Simulation summary

amorphous InGaZnO4, O atom (bonded to 2 Ga and 1 Zn; to 1 In, 2 Ga and 1 Zn without the defect; 3.25 Å from the defect) at an O vacancy holding two H (charge +2; as one H on metal and a hydroxyl; the missing O was bonded to 2 Ga and 1 Zn; nearest metals Ga at 1.8 Å, Ga at 1.9 Å, Zn at 2.5 Å, Zn at 3.9 Å and Ga at 3.9 Å) by DFT-r2SCAN (remark: such values missed their lab check; a learned potential made the glass) → ¹⁷O C_Q 3.70 MHz, electric-field-gradient (EFG) asymmetry η 0.57